When monoclinic SeS₂ (space group C2) is calculated with PBE+D4, the electron effective mass is 0.31 m_e.
When cubic perovskite KZnF₃ (space group Pm3̄m) is calculated with DFT-PBE, the electron effective mass is 0.43 m_e.